First-principles data

Compound	Space group	Method	Remark	Result
EuHfS$_3$	Pnma	HSE06 hybrid DFT	-	calculated band gap 1.2 eV
ScVFe$_2$	P4/mmm	r2SCAN meta-GGA	-	bulk modulus 96 GPa
Pu$_2$HfH$_6$	Immm	r2SCAN meta-GGA	-	net moment 0.0 μB/atom
SrRh$_2$Al$_3$	Cmcm	r2SCAN meta-GGA	metallic, and in good metals electrons carry most of the heat	bulk over shear modulus 2.18; longitudinal sound speed 5.43 km/s; transverse sound speed 2.90 km/s; mean sound speed 3.24 km/s; Debye temperature 362 K; minimum lattice thermal conductivity 0.88 W/(m K)
Cs$_2$PaSe$_3$	C2/m	r2SCAN+rVV10	-	electron mass (at 5° from a) 6.8 m_e; electron mass (at 5° from the normal to the ab plane) 8.3 m_e; electron mass (along b) 15 m_e
NbFeCoAl	F$\bar{4}$3m	r2SCAN meta-GGA	-	volume 13 Å³/atom
Sr$_2$CaGa	P4/mmm	r2SCAN meta-GGA	-	elastic constant (C11) 43.3 GPa; elastic constant (C12) 8.7 GPa; elastic constant (C13) 14.0 GPa; elastic constant (C33) 27.0 GPa; elastic constant (C44) 17.2 GPa; elastic constant (C66) 14.6 GPa
SmRu$_2$	Fd$\bar{3}$m	r2SCAN meta-GGA	-	site moments without 4f moments (Sm) -0.04 μB; site moments without 4f moments (Ru) 0.20 μB
RbPuSnCl$_6$	P312	r2SCAN+U	-	nearest neighbours (Pu–Cl) 2.74 Å; nearest neighbours (Sn–Cl) 2.85 Å; nearest neighbours (Rb–Cl) 3.32 Å
Mg$_4$IrCu$_3$	P4/mmm	r2SCAN meta-GGA	-	elastic constant (C11) 177 GPa; elastic constant (C12) 17.0 GPa; elastic constant (C13) 84.0 GPa; elastic constant (C33) 111 GPa; elastic constant (C44) 72.9 GPa; elastic constant (C66) 5.9 GPa
Y$_{10}$C$_3$Bi$_4$	I4/mmm	r2SCAN+rVV10	-	states at Fermi level with spin-orbit coupling 0.61 per eV per atom
Sr$_2$RhIrO$_6$	C2/m	r2SCAN meta-GGA	-	magnetisation 0.19 T; spin polarisation at Fermi level -88 %
ScZr2Cu2	P4/mbm	r2SCAN meta-GGA	-	interband ε2 (3 eV) 9.0; interband ε2 (5 eV) 6.1
ZrPd$_3$Ge$_2$	Pmc2$_1$	r2SCAN meta-GGA	-	mean Bader basin volume (Zr) 13.8 Å³; mean Bader basin volume (Pd) 18.0 Å³; mean Bader basin volume (Ge) 15.5 Å³
Y$_2$Se$_2$S	Cmcm	GW (G0W0@r2SCAN)	-	calculated least direct gap 2.26 eV; quasiparticle weight at valence top 0.78; quasiparticle weight at conduction bottom 0.79; calculated band gap with spin-orbit coupling 1.76 eV; calculated least direct gap with spin-orbit coupling 2.25 eV
LaYZr$_2$	P4mm	r2SCAN meta-GGA	-	states at the Fermi level 1.04 per eV per atom
NiCu4Zn	C2/m	r2SCAN meta-GGA	-	nearest neighbours (Cu–Cu) 2.52 Å; nearest neighbours (Ni–Cu) 2.52 Å; nearest neighbours (Ni–Zn) 2.53 Å
Ba$_4$MgTa$_{10}$O$_{30}$	Imm2	r2SCAN meta-GGA	-	gap slope with pressure 19.1 meV/GPa; calculated gap slope with log volume -3.15 eV; hydrostatic bulk modulus 165 GPa
MgTa$_3$Fe$_8$	P3m1	r2SCAN meta-GGA	-	energy of formation 0.0 eV/atom
V3Ga	Fm-3m	r2SCAN shifted to the HSE06 gap	-	refractive index at long wavelengths 6.24; electronic permittivity 39.0; refractive index at 589 nm 4.47; onset of direct absorption at 1 per μm 0.79 eV; calculated onset above band gap 0.00 eV; onset of direct absorption at 10 per μm 0.83 eV
RbMgPuSe$_3$	Cmcm	HSE06 hybrid DFT	-	calculated band gap 2.7 eV
Ag7Zn2Ga2	Imm2	r2SCAN meta-GGA	-	energy of formation 0.0 eV/atom
Mg2In6Ga	C2/m	r2SCAN meta-GGA	-	unscreened plasma energy of free electrons 7.59 eV; least unscreened plasma energy over polarisations 7.24 eV; lowest plasmon 11.52 eV; plasmonic quality −ε1/ε2 at 633 nm 2.5; sunlight absorbed by an opaque piece 11 %; daylight through a 10 nm film 13 %
CuSe	F$\bar{4}$3m	r2SCAN meta-GGA	-	mean interband ε2 from 800 to 2500 nm 10